{"compound": "Na3CeMn2Se6", "space_group": "C2/m", "method": "r2SCAN meta-GGA", "average volume per atom [A^3/atom]": 23.4}